Simulation summary

## initially bare amorphous HfO2, then modified (added HCl: 2.5 per nm²), recoil ejection of Hf from the surface, kick along the outward normal to the Hf atom, which has 5 Hf-O and 2 Hf-Cl bonds to the surface and lies 1.56 Å below the highest atom, 1.19 nm² cell at 0 K, one trajectory after a recoil of 19.06 eV, the departing fragment being the kicked atoms with any ligands that hung on them, less any that have broken away
r2SCAN molecular dynamics results
remark: may be off, as the trajectory didn't conserve energy well; a learned potential made the glass
force pulling the departing fragment back at t = 11.8 fs: 5.33 eV/Å
force pulling the departing fragment back at t = 23.8 fs: 5.71 eV/Å
force pulling the departing fragment back at t = 37.3 fs: 5.91 eV/Å
force pulling the departing fragment back at t = 52.3 fs: 6.97 eV/Å
force pulling the departing fragment back at t = 70.3 fs: 6.16 eV/Å
force pulling the departing fragment back at t = 95.8 fs: 3.92 eV/Å

## (110)-oriented copper with 8.4 × 10¹⁴ chlorine atoms/cm² added to its bare surface, recoil ejection of Cu from the surface, kick along the outward normal to the Cu atom, which has 7 Cu-Cu and 2 Cu-Cl bonds to the surface and lies 1.82 Å below the highest atom, 0.72 nm² cell at 0 K, one trajectory after a recoil of 6.24 eV, the departing fragment being the kicked atoms with any ligands that hung on them, less any that have broken away
r2SCAN molecular dynamics results
force pulling the departing fragment back at t = 13.57 fs: 1.97 eV/Å
force pulling the departing fragment back at t = 24.92 fs: 1.39 eV/Å
force pulling the departing fragment back at t = 39.51 fs: 0.71 eV/Å
force pulling the departing fragment back at t = 52.2 fs: 1.05 eV/Å
force pulling the departing fragment back at t = 68.5 fs: 1.47 eV/Å
force pulling the departing fragment back at t = 86.95 fs: 1.77 eV/Å

## rearranged form of amorphous SiO2 with free OH, then modified (added HF: 5.5 per nm²), recoil ejection of SiF2 from the surface, kick along the outward normal to the group SiF2 as a whole, which has 2 Si-O bonds to the surface and whose Si lies 2.10 Å below the highest atom, 1.45 nm² cell at 0 K, one trajectory after a recoil of 19.89 eV, the departing fragment being the kicked atoms with any ligands that hung on them, less any that have broken away
r2SCAN molecular dynamics results
remark: a learned potential made the glass
force pulling the departing fragment back at t = 72.84 fs: 2.98 eV/Å
force pulling the departing fragment back at t = 95.34 fs: -0.39 eV/Å
force pulling the departing fragment back at t = 119.34 fs: 2.91 eV/Å
force pulling the departing fragment back at t = 152.34 fs: -0.49 eV/Å